Simulation summary

| compound | symmetry | system | functional | remark | result |
|---|---|---|---|---|---|
| Zr8V | I4/mmm | +3% biaxial strain in the (001) plane | r2SCAN | - | density of electronic states g(E) within roughly 0.2 eV on either side of the Fermi level 1.478 states/eV per atom; mean in-plane stress (negative in compression) 3.629 GPa |
| Mn$_{2}$CoSn | F-43m | - | LAK | - | density of electronic states g(E) within roughly 0.2 eV on either side of the Fermi level 0.158 states/eV per atom; mean Fermi velocity ⟨v$_{F}$⟩ 10.51 10⁵ m/s; spin polarization around the Fermi energy 94.91 %; largest local magnetic moment (spin contribution) 3.838 μB |
| Ba$_{2}$SnAl | R3m | - | PBEsol | doubtful | density of electronic states g(E) within roughly 0.2 eV on either side of the Fermi level 0.812 states/eV per atom; mean Fermi velocity ⟨v$_{F}$⟩ 3.141 10⁵ m/s |
| NiCu$_{3}$O$_{6}$ | Cmmm | - | r2SCAN | - | density of electronic states g(E) within roughly 0.2 eV on either side of the Fermi level 0.246 states/eV per atom; spin polarization around the Fermi energy -19.17 %; largest local magnetic moment (spin contribution) 0.950 μB |
| Ba$_{3}$Ge$_{2}$Si$_{2}$ | Immm | +2.25% biaxial strain in (001), no Poisson relaxation | PBEsol | - | density of electronic states g(E) within roughly 0.2 eV on either side of the Fermi level 0.616 states/eV per atom; energy relative to the unstrained structure 8.203 meV/atom; mean in-plane stress (negative in compression) 2.026 GPa |
| FeIr$_{2}$Ga | Fm-3m | under 6 GPa | r2SCAN | - | density of electronic states g(E) within roughly 0.2 eV on either side of the Fermi level 0.577 states/eV per atom; mean Fermi velocity ⟨v$_{F}$⟩ 2.662 10⁵ m/s; spin polarization around the Fermi energy -70.24 %; C$_{12}$ 251.9 GPa; C$_{44}$ 140.9 GPa; largest local magnetic moment (spin contribution) 3.347 μB |
| La6CoSn2 | P-62m | - | r2SCAN | - | density of electronic states g(E) within roughly 0.2 eV on either side of the Fermi level 1.265 states/eV per atom |
| Ti$_{2}$Ag | I4/mmm | - | r2SCAN | - | density of electronic states g(E) within roughly 0.2 eV on either side of the Fermi level 0.591 states/eV per atom; mean Fermi velocity ⟨v$_{F}$⟩ 3.685 10⁵ m/s |